Simulation summary

Li2SnN2 (P-3m1) by GW (G₀W₀@PBEsol) -> calculated band gap 3.0 eV
wurtzite SnC (P63mc), -0.75% biaxial strain in the (0001) plane by DFT-PBE (remark: without LO-TO splitting) -> highest zone-center phonon 621 cm-1
Tl3BiF6 (Fm-3m) by DFT-PBE -> formation energy -1.9 eV/atom
ordered WS1.5Se0.5 (P-6m2), P-6m2 ordered phase, 20% dissimilar pairs by GFN1-xTB (tight binding) (remark: doubtful: it relaxed to a cell whose proportions differ from the given one's by over 8%) -> energy relative to the P3m1 order 2.246 meV/atom
MnFe2Pt2Ni7 (Pmmm) by MACE-MPA-0 (machine-learned potential) -> bulk modulus 208 GPa
GaZr (P-6m2), using the HfZr cell parameters by DFT-PBEsol -> density of states within about 0.2 eV of the Fermi level 1.191 states/eV per atom, mean Fermi velocity 3.384 10⁵ m/s
CaGaGeH (P3m1), +2% biaxial strain in the (0001) plane, other dimensions held by DFT-PBE (remark: doubtful) -> mean distance to the nearest neighbour 2.127 Å
ordered Hf0.5Zr0.25Ti0.25Si (Pm) by SevenNet-0 (machine-learned potential) -> volume 17 Å³/atom